Calculated properties

## YNi4Al (space group Cmmm)
r2SCAN results
cell volume per atom: 13.8 Å³ per atom

## SrCaF$_{4}$ (space group Pmn2$_{1}$)
r2SCAN results
cell volume per atom: 13.6 Å³ per atom

## PbW$_{3}$O$_{9}$ (space group Cmcm)
r2SCAN results
cell volume per atom: 13.9 Å³ per atom

## Y$_{2}$Th$_{4}$O$_{11}$ (space group Cm)
r2SCAN results
cell volume per atom: 15.2 Å³ per atom

## FePS4 (space group P21/m)
r²SCAN+rVV10 results
cell volume per atom: 20.4 Å³ per atom

## Li$_{5}$SbS (space group I4$_{1}$md)
r²SCAN+rVV10 results
cell volume per atom: 16.9 Å³ per atom

## CoMn(TeO$_{3}$)$_{2}$ (space group Pmc2$_{1}$)
r²SCAN+U results
cell volume per atom: 15.5 Å³ per atom

## high-temperature Li$_{3}$InBr$_{6}$
HSEsol results
cell volume per atom: 25.0 Å³ per atom